First-principles data

Task: estimate the DFT-r2SCAN result for the Ti3NbAl2 (02-21) surface (#164).
Answer: specific surface energy 2.39 J/m²

Task: estimate the r²SCAN+rVV10 result for the Ag2GeSe2S (100) surface (#36).
Answer: specific surface energy 0.24 J/m²

Q: What does r²SCAN+rVV10 give for the CrTiN2 (10-14) surface (#166)?
A: The specific surface energy is 1.81 J/m².

Q: What does r²SCAN+rVV10 give for the CuSnPTe (11-26) surface (#160)?
A: The specific surface energy is 0.61 J/m².

Q: What does DFT-r2SCAN give for the (10-13) surface of ScCrC2 (P63/mmc)?
A: The specific surface energy is 2.24 J/m².

Q: What does DFT-r2SCAN give for the (001) surface of Sc5In (Cmmm)?
A: The specific surface energy is 1.22 J/m².

Q: What does DFT-r2SCAN give for the CaCoAsH (102) surface (#129)?
A: The specific surface energy is 0.79 J/m².

Task: estimate the DFT-PBEsol result for the Hf3C2O (310) surface (#12).
Answer: specific surface energy 1.86 J/m²

Q: What does DFT-r2SCAN give for the Sc5Rh2Al4 (100) surface (#55)?
A: The specific surface energy is 1.60 J/m².

Task: estimate the DFT-r2SCAN result for the Na2CuF4 (10-1) surface (#14).
Answer: specific surface energy 0.40 J/m²

Task: estimate the r²SCAN+D4 result for the PtSeS (11-20) surface (#156).
Answer: specific surface energy 1.32 J/m²

Task: estimate the DFT-r2SCAN result for the (101) surface of InGaTe (I41md).
Answer: specific surface energy 0.35 J/m²

Task: estimate the DFT-r2SCAN result for the (110) surface of CeCu3Mn4O12 (Im-3).
Answer: specific surface energy 1.32 J/m²

Q: What does r²SCAN+rVV10 give for the Sc2Te (101) surface (#12)?
A: The specific surface energy is 0.97 J/m².

Q: What does DFT-r2SCAN give for the Y6Ag5Tl (010) surface (#65)?
A: The specific surface energy is 1.04 J/m².

Q: What does DFT-r2SCAN give for the (001) surface of Pd2Ag2Al (I4/mmm)?
A: The specific surface energy is 0.99 J/m².

Q: What does DFT-r2SCAN give for the (21-31) surface of ScCuGe (P-62m)?
A: The specific surface energy is 1.60 J/m².

Task: estimate the DFT-r2SCAN result for the Cu2HfSn (20-23) surface (#194).
Answer: specific surface energy 1.53 J/m²

Q: What does RPBE give for the CdSnBiSb (11-26) surface (#160)?
A: The specific surface energy is 0.16 J/m².

Task: estimate the r²SCAN+rVV10 result for the (0001) surface of Rh3TlSnS2 (R-3m).
Answer: specific surface energy 0.91 J/m²

Task: estimate the DFT-r2SCAN result for the MnFeCo6 (111) surface (#38).
Answer: specific surface energy 2.63 J/m²

Q: What does DFT-r2SCAN give for the ZnTaO3 (121) surface (#2) (another cut)?
A: The specific surface energy is 0.56 J/m².

Task: estimate the DFT-r2SCAN result for the HfCo2Al5 (001) surface (#139).
Answer: specific surface energy 1.84 J/m²

Task: estimate the r²SCAN+rVV10 result for the WC-type ruthenium monoboride (10-10) surface.
Answer: specific surface energy 3.13 J/m²